Formula	System	Theory	Remark	Result
amorphous SiO2 with 4.1 OH per nm²	reaction O-H* + SiMe3(NEt2) → O-SiMe3* + HNEt2 (first ligand exchange), 1.45 nm² cell	rev-vdW-DF2//r²SCAN+rVV10	r2SCAN+rVV10 missed its lab check on barriers; a higher saddle may lie on the way; one patch of a glass that a learned potential made; the reference surface relaxed to a lower form; the saddle covers only a later part of the step; the saddle covers only part of the step	E_a,rev (from adsorbed products) 0.86 eV
chlorinated (-111) facet of m-HfO2 carrying 9.2 Cl per square nanometre	ligand transfer Cl* + Al(CH3)3 → CH3* + AlCl(CH3)2, which hands CH3 to a top Hf atom (originally bonded to 4 O and 3 Cl), 1.31 nm² cell	r²SCAN+rVV10	this method missed its lab check on barriers; a far lower form of the product probably exists; a lower path may exist; includes the strain of a crowded layer	reverse activation barrier relative to the adsorbed products 0.85 eV
Si(110) with a single hydrogen atom chemisorbed on each first-layer silicon atom	etch step (*Si)SiF3 + HCl(g) → *SiH + SiClF3(g) (HCl breaking the last Si-Si back bond; once the site has reacted with 2 HF), 1.25 nm² cell	HSE06-D3(BJ)//r²SCAN+rVV10	r2SCAN+rVV10 missed its lab check on barriers; a lower path may exist; may include the relief of strain in an etched pit	E_a,rev (from adsorbed products) 4.80 eV
undercoordinated Si atom with three O neighbours near the interface in model 2 of SiO2 on Si(001)	2.6 Å into the amorphous SiO2 from interface 1, total charge 0, reaction: Si• + H2S → Si-SH + H	r²SCAN+rVV10	one path at one site in one model; the bonds that change differ from those named; the released atom ends up bonded, not free; not checked against measurements	E_TS − E_FS 1.18 eV